At the r2SCAN+rVV10//rev-vdW-DF2 level, scission of surface-bound SiH(CH3)3 into surface-bound SiH(CH3)2 and CH3 on Ru(0001) predosed with Si to 11.8 atoms/nm² (slab cell with a surface area of 1.02 nm²) (remark: the same calculation in rev-vdW-DF2 missed its lab check on clean surfaces' barriers; the barrier may be too high, as the path starts above the reactants' lowest state; counts from the reactant's rearranged layer; the top may be too high, as its layer is in a higher form than the reactant's; the clean surface's value is doubtful; it binds differently on the clean surface) shows a change in transition-state energy from the clean surface, with both energies relative to the gas of 0.82 eV. According to r2SCAN+rVV10//rev-vdW-DF2, N2H4(ad) → 2 NH2(ad) on Mo(110) ((CH3)3CN precoverage: 1.7 nm⁻²) (slab cell with a surface area of 1.75 nm²) (remark: the same calculation in rev-vdW-DF2 missed its lab check on clean surfaces' barriers; the clean surface's cell may differ in width) has a change in transition-state energy from the clean surface, with both energies relative to the gas of 0.04 eV. According to optB88-vdW//rev-vdW-DF2, the reaction Rh(acac)(CO)2* → Rh(CH3C(O)CHC(CH2)O)(CO)2* + H* on Rh(111) precovered with 10.2 Si per nm² (1.57 nm² cell, acac: acetylacetonate) (remark: the same calculation in rev-vdW-DF2 missed its lab check on clean surfaces' barriers; it binds differently on the clean surface) has a change in transition-state energy from the clean surface, with both energies relative to the gas of 0.88 eV. According to r2SCAN+rVV10//rev-vdW-DF2, NH3(ads) → NH2(ads) + H(ads) on MeCp-covered Ir(111) (1.2 MeCp/nm²) (slab cell with a surface area of 1.61 nm²) (remark: the same calculation in rev-vdW-DF2 missed its lab check on clean surfaces' barriers; the clean surface's cell may differ in width) has a change in transition-state energy from the clean surface, with both energies relative to the gas of 0.16 eV. At the RPBE//rev-vdW-DF2 level, F loss from MoF6* to give MoF5* and F* on the Si-terminated (112) facet of tetragonal-phase MoSi2 already covered by 9.7 F adatoms per nm² (slab cell with a surface area of 1.24 nm²) (remark: the barrier may be too high, as the path starts above the reactants' lowest state; the surface itself rearranges; the layer rearranges into a higher form than its reference, and a lower one may exist; may include a further rebuilding of the surface; the clean surface's value is doubtful; the top lies below the separated reactants or products) shows a change in transition-state energy from the clean surface, with both energies relative to the gas of 1.96 eV. According to r2SCAN+rVV10//rev-vdW-DF2, the reaction Ni(iPr-amd)2* → Ni(CH3CH(CH2)NC(CH3)NCH(CH3)CH3)(iPr-amd)* + H* on Al/Ni-terminated NiAl(110) precovered with 8.5 H per nm² (1.64 nm² cell, iPr-amd: N,N'-diisopropylacetamidinate) (remark: the same calculation in rev-vdW-DF2 missed its lab check on clean surfaces' barriers; the clean surface was searched harder than the layer; it binds differently on the clean surface) has a change in transition-state energy from the clean surface, with both energies relative to the gas of 1.59 eV.